Computed values

Within r2SCAN, the (110) surface of MgPtGe [Pnma] is found to have an E_surf of 1.05 J m-2.

Within r²SCAN+rVV10, a (10-14)-oriented surface of Bi4PtTe3 [R3m] is found to have an E_surf of 0.39 J m-2.

A (02-21)-oriented surface of CaBeO2 [P3_121] was studied in r2SCAN, where its E_surf equals 1.42 J m-2.

Within PBEsol, a (112)-oriented surface of CaAu2Si2 [I4/mmm] is found to have an E_surf of 1.01 J m-2.

A (01-14)-oriented surface of LiMgTi2TaC2O3 [P3m1] was studied in r2SCAN, where its E_surf equals 1.31 J m-2.

Within r²SCAN+rVV10, a (110)-oriented surface of Tl2GaAlTe4 [I-42m] (remark: may be polar) is found to have an E_surf of 0.61 J m-2.

A (11-21)-oriented surface of Ti2SnO6 [P321] was studied in r2SCAN, where its E_surf equals 1.13 J m-2.

A (11-20)-oriented surface of Na12Sr2Ca(CN2)9 [P-3m1] was studied in r2SCAN, where its E_surf equals 0.93 J m-2.

Within r2SCAN, the (10-13) surface of Sc2HfB6 [P6/mmm] is found to have an E_surf of 2.70 J m-2.

The (001) surface of HfTa7SbTeO25 [Amm2] was studied in r2SCAN, where its E_surf equals 0.79 J m-2.

Within r2SCAN, a (0001)-oriented surface of KNbS2 [P6_3/mmc] is found to have an E_surf of 0.54 J m-2.

A (01-12)-oriented surface of MgFe2PdO6 [R3] was studied in r²SCAN+U, where its E_surf equals 1.40 J m-2.